H₂MnP₂O₇ (space group C2/c), As incorporated on the P sublattice (As_{P}), substituted fraction x = 1/8; DFT-PBEsol; ΔE_sub 3.83 eV
CuAu-ordered copper indium disulfide (space group P-4m2), Ti incorporated on the In sublattice (Ti_{In}), substituted fraction x = 1/8; PET-OMat-S (machine-learned potential); ΔE_sub -1.17 eV